According to DFT (PBEsol), rhombohedral CuIn31P31I (space group R3m, rhombohedral) has a net moment of 0.00 μB/atom.
At the HSEsol level, monoclinic Ag7Zn16In2Al7Te32 (space group Cm, monoclinic) (NM calculation) shows a computed band gap of 1.35 eV.
According to DFT (r2SCAN), triclinic PbHf2O5 (space group P-1, triclinic) has a mean surface energy of the equilibrium shape of 0.70 J/m², a share of the equilibrium shape on its main form of face of 37 %, a flatness of the equilibrium shape of 1.43, an elongation of the equilibrium shape of 1.25, a sphericity of the equilibrium shape of 0.86 and a formation energy of a 5 nm particle of -2.979 eV per atom.
According to DFT (r2SCAN), orthorhombic TiNiCu2(010) surface (space group Pmmn, orthorhombic) (NM calculation) has a surface energy of 1.99 J/m2.
At the hybrid DFT (HSE06) level, tetragonal Na3Cu9P4S16 (space group P-4m2, tetragonal) shows a computed band gap of 2.44 eV.
According to hybrid DFT (HSE06), monoclinic Sr24As28Te27 (space group Pm, monoclinic) has a computed least direct gap of 0.94 eV.
At the hybrid DFT (HSE06) level, Ga2BAs3 (space group Cc) shows a computed band gap of 1.58 eV.
At the hybrid DFT (HSE06) level, orthorhombic SrTi2O4 (space group Cmcm, orthorhombic) shows a volume of 11.7 Å³/atom.
At the r2SCAN+U+rVV10 level, monoclinic Na2Fe3O6 (space group C2/m, monoclinic) (remark: the magnetic order is undecided) shows a net moment of 0.36 μB/atom.
According to DFT (r2SCAN), orthorhombic La2ThScNi4 (space group Pmm2, orthorhombic) has a mean surface energy of the equilibrium shape of 0.86 J/m², a share of the equilibrium shape on its main form of face of 44 %, a flatness of the equilibrium shape of 1.84, an elongation of the equilibrium shape of 1.07, a sphericity of the equilibrium shape of 0.85 and a formation energy of a 5 nm particle of -0.183 eV per atom.
According to DFT (r2SCAN), trigonal Al3GeSe2(0001) surface (space group P3m1, trigonal) has a surface energy of 0.03 J/m2.
At the DFT (r2SCAN) level, rhombohedral MgW6O12 (space group R-3, rhombohedral) shows a computed band gap of 1.55 eV.
At the hybrid DFT (HSE06) level, tetragonal NaSr4O4F (space group I4/m, tetragonal) shows a computed least direct gap of 4.98 eV and a computed band gap with spin-orbit coupling of 4.98 eV.
At the r2SCAN+rVV10 level, monoclinic MgGa3Sb8O16N (space group P2, monoclinic) shows an energy of formation of -1.57 eV/atom.
At the DFT (r2SCAN) level, Mn2FeCo5Sn2 (space group I4/mmm) shows a density of 8.04 g/cm³, an energy above competing phases of 65 meV/atom, a cohesive energy of 4.21 eV/atom and a states at Fermi level of 0.33 per eV per atom.
According to r2SCAN+U, monoclinic K2MnAs2O6 (space group P2_1, monoclinic) has a volume of 18.1 Å³/atom.